First-principles data

Task: estimate the r²SCAN result for CuZn$_2$Ga in Cmcm.
Answer: Fermi-level density of states 0.28 per eV per atom

Task: estimate the r²SCAN result for NiSi2 in Cmce.
Answer: Fermi-level density of states 0.31 per eV per atom